low-density a-InGaZnO4 (ρ = 5.53 g/cm³), Ga atom (bonded to 4 O at 1.83 Å), melt-quench model no. 8, without defects by HSE06 on r²SCAN geometries (remark: such values missed their lab check; a learned potential made the glass) -> quadrupole coupling C_Q of ⁷¹Ga -12.5 MHz